First-principles data

compound, symmetry, functional, result
orthorhombic Cu5Sn intermetallic, Cmmm, HSE03, density of states within about 0.2 eV of the Fermi energy 0.238 states/eV per atom
tetragonal CoAg2Al2 intermetallic, I4mm, TM, density of states within about 0.4 eV of the Fermi energy 0.442 states/eV per atom; spin polarisation of the electronic states near the Fermi level -15.34 %; maximum site-projected spin moment 0.860 Bohr magnetons